Calculated properties

Task: estimate the HSE06 ΔSCF on r2SCAN+rVV10 geometries result for an F atom (bonded to Si of the surface; accepting an H bond from O) of reacted F2 (split into F (on Si) and HF (with H from the slab, with no bond to the surface)) on OH-covered 4H-SiC (0001) face (one OH per topmost silicon atom) (adsorbed at a surface density of 1.02 × 10¹⁴ per cm²) (remark: not checked against measurements; an idealized termination; other products may be lower).
Answer: ΔE_B(F 1s) relative to F-bound F in F2 gas -5.95 eV

Q: What does harmonic transition-state theory on optB88-vdW//rev-vdW-DF2 give for the reaction HCO* → CH* + O* on Ru(10-15) (remark: the same calculation in rev-vdW-DF2 missed its lab check on barriers)?
A: The 200 °C forward rate constant, log10(k/s⁻¹) is 8.1, the 300 °C forward rate constant, log10(k/s⁻¹) is 9.0, the 400 °C forward rate constant, log10(k/s⁻¹) is 9.6 and the log₁₀(k_−1/s⁻¹), reverse step, per site with θ = 1 for each reacting adsorbate, T = 300 °C is -0.1.

Task: estimate the PBE0-D3(BJ) result for the gas-phase reaction AsH2(NH2) → AsH + NH3 (remark: not checked against measurements; the products need a change of spin).
Answer: Δ‡H at 298 K (one step) 190.2 kJ mol⁻¹ and ΔS^‡ for one step at 298 K, 1 bar 2 J/(mol K)

Q: What does PBEsol on rescaled r2SCAN geometries give for B at a vacancy trap on the Rh sublattice of cubic RhAl (space group Pm-3m) (B coordinated by 8 Al and 6 Rh, vacancy formation energy included, B from B2H6 releasing H2, removed Rh referenced to elemental Rh) (remark: not checked against measurements)?
A: The solution energy without ZPE correction is 4.35 eV and the zero-point-corrected dissolution energy (zero-point term from r²SCAN) is 3.95 eV.

Task: estimate the r2SCAN+rVV10//rev-vdW-DF2 result for the reaction SiIN(C(CH3)(NCH3))(CH3)* → Me-amd* + SiI* on Si-terminated CoSi2(111) (Me-amd: N,N'-dimethylacetamidinate) (remark: not checked against measurements).
Answer: ΔE_rxn (species adsorbed separately) -0.06 eV

Task: estimate the PBE0-D3(BJ)/SMD//B3LYP-D4 with 12 explicit outer waters result for the aqueous equilibrium [CdCl3(H2O)3]⁻ ⇌ [CdCl3(OH)(H2O)]²⁻ + H2O + H⁺ (remark: the same calculation in ωB97M-V/SMD missed its lab check; the method's mean absolute error on like measurements is 2.2 log units).
Answer: pKa value at 25 °C 7.7

Q: What does r2SCAN-D4//ωB97X-D3(BJ) give for the gas-phase dissociative ionization e⁻ + WF5(OEt) → WF4(OEt) + F⁺ + 2 e⁻ (remark: not checked against measurements)?
A: The thermodynamic threshold energy at 0 K is 22.85 eV.

Task: estimate the CCSD(T)//ωB97X-D3(BJ) result for the unimolecular decomposition of SnHI3(g) to SnI3(g) and H(g) (remark: not checked against measurements).
Answer: bond dissociation energy at 0 K 2.70 eV

Q: What does HSE06 hybrid DFT give for polar orthorhombic (Pca21) ZrO2 with Mg on 9.38% of the cation sites and compensating vacancies on 4.69% of the O sites (cell and ions relaxed to zero stress, single Zr29Mg3O61 SQS cell) (remark: not checked against measurements; a more distorted form of the stress-free polar phase is lower)?
A: The direction-averaged optical permittivity is 4.47.

Task: estimate the PBEsol on r2SCAN geometries result for vacancy-mediated migration of Ni in hexagonal WC (space group P-6m2) (on the C sublattice, in a pair with one C vacancy) (remark: not checked against measurements; activation energies built on it missed their lab check).
Answer: migration energy in the (001) plane 2.31 eV, upper bound on the migration barrier for three-dimensional diffusion 4.73 eV and E_saddle,max (solute hops) − E_min (solute–vacancy pair) 0.10 eV

Task: estimate the rev-vdW-DF2 on r2SCAN+rVV10 geometries result for the reaction Si-N + HCl → Si-Cl + H-N of one molecule with one Si-N bond in amorphous SiOCN with 11% H (modelled as Si40O40N18C10H14) (at one 1.74 Å bond picked as typical, with the attacked Si bonded to 3 O and 1 N, and the leaving N to 1 H and 2 Si at angles of 107° and 139° to the bond) (remark: barely checked against measurements; the glass is a bond-switching model; probably about 0.2 eV too low, to judge by coupled cluster on molecules; the attacked bond doesn't fully break).
Answer: E_TS (vs. free gas + empty glass) 1.45 eV and activation barrier ΔE‡ referenced to the molecule's most stable precursor state at the bond 1.93 eV

Q: What does RPBE//rev-vdW-DF2 give for the dissociation of adsorbed Al(C2H5)(CH3) into adsorbed Al(CH3) and C2H5 on the Al-terminated Al3Ta(110) surface (remark: this method puts whole depositions too far uphill)?
A: The ΔE_rxn (species adsorbed separately) is 0.13 eV.

Task: estimate the r2SCAN meta-GGA result for a Ga atom (bonded to 5 O; 3.77 Å from the defect) at interstitial H (charge -1; as a hydroxyl; nearest metals Zn at 2.5 Å, Zn at 2.5 Å, In at 2.6 Å, Ga at 2.7 Å and Ga at 2.9 Å) in a-InGaZnO4 (low density, 5.53 g/cc) (remark: such values missed their lab check; a learned potential made the glass; metals trap two of the electrons, and in HSE06 such forms are almost never as stable as charge +1).
Answer: NQCC C_Q for Ga-71 20.3 MHz and electric field gradient asymmetry parameter 0.89

Task: estimate the PBEsol ΔSCF on r2SCAN+rVV10 geometries result for an F atom (bonded to Mg of the surface; accepting an H bond from O) of reacted HF (split into F (on Mg) and H (on O)) on clean MgO(100) slab (adsorbed at a surface density of 0.71 × 10¹⁴ per cm²) (remark: its lab check passed, but had no case like this; other products may be lower).
Answer: F 1s BE (vs. E_vac of the adsorbate-free surface, one-point calibration to experiment) 688.03 eV

Task: estimate the scalar-relativistic r2SCAN result for an isolated Se⁰–Kr⁰ atom pair (lowest electronic state found, interaction energy divided by the bare nuclear Coulomb repulsion) (remark: not checked against measurements).
Answer: V(r)/[Z₁Z₂e²/(4πε₀r)] at a separation of 2.2 Å 0.000192, V(r)/[Z₁Z₂e²/(4πε₀r)] at a separation of 2.4 Å 0.000158, V(r)/[Z₁Z₂e²/(4πε₀r)] at a separation of 2.6 Å 9.89e-05, V(r)/[Z₁Z₂e²/(4πε₀r)] at a separation of 2.8 Å 4.95e-05, V(r)/[Z₁Z₂e²/(4πε₀r)] at a separation of 3 Å 2.23e-05 and V(r)/[Z₁Z₂e²/(4πε₀r)] at a separation of 3.25 Å 5.74e-06

Task: estimate the r2SCAN meta-GGA result for Ga on Ti's site in TiSi2 (space group Fddd) (rich limits set by the pure elements or spontaneous vacancies, ignoring other compounds) (remark: not checked against measurements).
Answer: dissolution energy of Ga from bulk Ga (Ti-rich) 4.11 eV and dissolution energy of Ga from bulk Ga (Si-rich) 2.52 eV

Q: What does DFT (PBEsol) give for the band of the antisymmetric deformation of CH3 bonded to O (3 modes per cell) at the reacting site after the step Si-H* + Si(nPr)(OMe)3 → Si-Si(nPr)(OMe)2* + MeOH on Si(100)-(2×1), with one H on each dimer atom (1.2 nm² cell) (remark: not checked against measurements; the product may have lower forms; rough, from few k-points)?
A: The sum of the two in-plane components of the infrared intensity per cell is 11 km/mol.

Q: What does DLPNO-CCSD(T)/CBS//B3LYP-D4 plus ωB97M-V/SMD solvation give for Si–O bond scission in Si(OH)3-OSi(OH)3, a molecular model of SiO2, via acidic hydrolysis with H3O⁺ in water (1 further explicit water, etchant at 1 mol/L, associative path) (remark: this method missed its lab check; with so few waters the separated reactants lie too high, so the etchant seems too reactive)?
A: The Gibbs free energy of activation ΔG‡ at 25 °C for the greatest climb from the reactants or any previously reached minimum is 87.4 kJ mol⁻¹ and the common logarithm of the transition-state theory (TST) rate per bond per second in 1 molar etchant at 25 °C is -2.5.

Q: What does r2SCAN ΔSCF give for an O atom (neighbours Ga at 1.88 Å (which has 4 O), Zn at 2.01 Å (4 O), Zn at 2.06 Å (4 O), Zn at 2.17 Å (4 O)) in amorphous gallium zinc oxide with an atomic Ga:Zn ratio of 1:5 (quenched sample no. 1, free of defects) (remark: not checked against measurements; a learned potential made the glass)?
A: The ΔBE(O 1s) relative to the O mean in the defect-free film is -0.01 eV.

Q: What does optB88-vdW//rev-vdW-DF2 give for the decomposition of surface-bound CCHCHCCCHO to surface-bound CCHCHCCCO and hydrogen adatom on Mo(111) (remark: the same calculation in rev-vdW-DF2 missed its lab check)?
A: The forward activation barrier from the adsorbed reactant is 0.71 eV.

Task: estimate the CCSD(T)//ωB97X-D3(BJ) result for the formation of the B(NH3)⁺/Cl⁻ ion pair in electron collisions with free BCl(NH3) molecules (remark: not checked against measurements).
Answer: thermodynamic threshold energy at 0 K 7.15 eV

Q: What does ωB97M-V/SMD//B3LYP-D4 give for the aqueous cleavage of the Si-C bond of SiF3-CH3 (a cluster model of a low-k organosilicate) by OH⁻ (6 further explicit waters, etchant at 1 mol/L, associative path) (remark: this method missed its lab check)?
A: The Gibbs free energy of the reactant complex relative to the separated reactants at 25 °C is 28.1 kJ mol⁻¹, the Gibbs free energy difference ΔG at 25 °C of transition state 1 (Si-O formation accompanied by H transfer) with respect to the sum of the isolated reactants is 36.8 kJ mol⁻¹, the Gibbs free energy of the intermediate (adduct) relative to the separated reactants at 25 °C is -48.9 kJ mol⁻¹, the Gibbs energy of the second transition state relative to the separated reactants (Si-O forms, Si-C breaks and H transfer, 25 °C) is 90.0 kJ/mol and the ΔG_PC relative to isolated reactants (T = 25 °C) is -150.4 kJ mol⁻¹.

Q: What does ωB97M-V/SMD//B3LYP-D4 give for the first transition state in the aqueous cleavage of the Si-O bond of Si(OSiH3)(OH)2-OSiH3 (a cluster model of SiO2) by acetic acid (3 further explicit waters, etchant at 1 mol/L, associative path; at this point: Si-O forms)?
A: The Si–O(leaving group) Wiberg bond index is 0.70, the IAO partial charge of the central Si is 1.88 e, the intrinsic atomic orbital (IAO) charge of the departing oxygen is -1.01 e and the Wiberg bond order of the Si–O bond being formed is 0.23.

Q: What does r2SCAN+rVV10 give for aniline adsorbed on aminated m-HfO2(001) slab carrying bridge-bonded NH2 (3.8 nm⁻²) and bridge-bonded OH (3.8 nm⁻²) (1.06 nm² surface unit cell) (remark: not checked against measurements; the slab has a lower form)?
A: The ΔE_ads for the molecularly adsorbed state (negative = stable) is -1.02 eV.